Simulation summary

orthorhombic TaCr2InB4 (space group #47); r2SCAN+rVV10; computed energy gap: 0.0 eV
CsGeO6Cl (space group P312), +0.8% uniaxial strain along [11-20]; HSE06 hybrid DFT; computed energy gap: 4.2 eV
WMo2S6, atomically thin sheet, biaxially strained in plane by +3%; Stillinger-Weber (force field); energy relative to the unstrained structure: 20.14 meV/atom; average in-plane stress (tensile positive): 3.578 N/m
triclinic C4H6O2S2 (space group #2); r2SCAN0; computed direct gap Eg,dir: 4.863 eV
hexagonal ordered Ga0.5Al0.5S (space group #187); r2SCAN+D3(BJ); density: 3.099 g/cc; average nearest-neighbor distance: 2.314 Å; a-axis length: 3.565 Å; cell length c: 15.66 Å; average distance from the S site to its 3 nearest neighbors: 2.314 Å
Mg3Al2P4 (space group C2/c), at 1.5 GPa; HSE06 hybrid DFT; a-axis length: 12.09 Å; b-axis length: 8.516 Å; cell length c: 6.746 Å; density: 2.398 g/cc; average nearest-neighbor distance: 2.421 Å; shortest Al–neighbor distance in the first coordination shell: 2.340 Å
tetragonal Mo8Cr (space group #139), +2% (001) biaxial strain, out-of-plane dimension fixed; r2SCAN meta-GGA; density of states within about 0.2 eV of the Fermi energy: 0.594 states/eV per atom; direction-averaged in-plane stress σip (positive for tension): 11.79 GPa
monoclinic Ca4HfZr3S12 (space group #6); DFT (PBEsol); volume per atom: 21 Å^3/atom